First-principles data

BaVSe3 (Pm-3m) was studied in revTPSS, where its near-Fermi-level density of states (DOS, window half-width ≈ 0.2 eV) equals 1.045 states/eV per atom, its spin polarization P close to the Fermi level equals 78.91 % and its maximum local spin moment equals 1.364 Bohr magnetons.
Within DFT-r2SCAN, WCo5 (Cmmm) (remark: doubtful: it includes the strain energy of another functional's geometry) is found to have an E_f of 0.2 eV/atom.
Within PET-OMat-S (machine-learned potential), Ni5Ag4 (I4/mmm) is found to have an E_f of 0.2 eV/atom.
Within DFT-PBEsol, Tl2MnSnTe4 (I-42m) is found to have an incompressibility of 27 GPa.
Within PET-MAD-S 1.6 (machine-learned potential), ordered InAs0.2Sb0.8 (R3m) is found to have a GH of 21.78 GPa, an aggregate Young's modulus Y (VRH) of 56.38 GPa, an elastic stiffness constant C11 of 79.00 GPa, an elastic stiffness constant C12 of 30.31 GPa, an elastic stiffness constant C13 of 26.79 GPa and an elastic stiffness constant C33 of 85.15 GPa.
ordered In0.375Ga0.625As (R3m) (ordered R3m structure with 12% unlike-atom pairs) was studied in DFT-PBEsol, where its E − E(R3m order, 38% unlike pairs) equals -0.793 meV atom⁻¹.
La2Pd6In (P-3m1) was studied in DFT-HSE06, where its GH equals 32.22 GPa, its aggregate Young's modulus Y (VRH) equals 87.16 GPa, its elastic stiffness constant C11 equals 168.8 GPa, its elastic stiffness constant C12 equals 72.24 GPa, its elastic stiffness constant C13 equals 73.86 GPa and its elastic stiffness constant C33 equals 120.5 GPa.
MgZrFeGe2 (C2/m) was studied in DFT-r2SCAN, where its density ρ equals 6.340 g/cm^3, its mean NN distance equals 2.497 Å, its lattice constant a equals 9.919 Å, its length of lattice vector b equals 3.973 Å, its c lattice constant equals 9.550 Å and its conventional unit-cell parameter β equals 118.2 °.
Within DFT-r2SCAN, ordered Zr1.5Ti0.5CSn (P3m1) is found to have an E_f of -0.9 eV/atom.
Pd4CuGa (C2/m) was studied in BEEF-vdW, where its near-Fermi-level density of states (DOS, window half-width ≈ 0.2 eV) equals 0.365 states/eV per atom.
Mn2CrSe4 (P-42m) was studied in DFT-HSE06 (remark: doubtful), where its magnetic moment per atom equals 1.1 Bohr magnetons per atom.
Within OFR2, PdGeS2Te (C2/m) (remark: doubtful: it includes the strain energy of another functional's geometry) is found to have an E_f of -0.3 eV/atom.